First-principles data

| compound | space group | system | theory | result |
|---|---|---|---|---|
| D022 TaPd3 | - | - | r2SCAN+rVV10 | ρ 13.83 g cm⁻³; atomization energy per atom 5.91 eV atom⁻¹; DOS(EF) 0.33 per eV per atom |
| ErGa2Al2 | I4/mmm | (103) surface | RPBE | E_ads(H) from RPBE 0.07 eV; E_ads(N) from RPBE -0.17 eV; ΔE_H* − ΔE_N* (RPBE) 0.24 eV |
| GeO2, doped with 10^15.5 cm⁻³ Al, grown at 1000 °C with anion share 1 | - | - | HSE (33% exact exchange) defect energies in mass-action equations | Fermi level position at 300 K 0.698 eV; log₁₀ of the charge carried by compensating defects in e per cm³ 14.92 |
| LaIrGe | I41md | - | r2SCAN+rVV10 | heat of formation -0.92 eV atom⁻¹ |